Computed values

crystal & symmetry & system & method & remark & formation energy with the Fermi level at midgap [eV] & stable charge state q at midgap EF [e] \\
\hline
ferroelectric LiNbO3 & No. 161 & potassium at the lithium position (K_{Li}), atoms exchanged with reservoirs of the pure elements & rev-vdW-DF2 with HSE06 band edges & not converged with the cell's size; not checked against measurements & 1.93 & 0.00 \\